MgSiAs2 (Pna2_1)
functional: PBEsol
heat of formation: -0.29 eV/atom

Al3B2P3As2 (R3m), (0001)-plane biaxial strain: +1.5%
functional: r2SCAN
V/N: 18.2 Å³/atom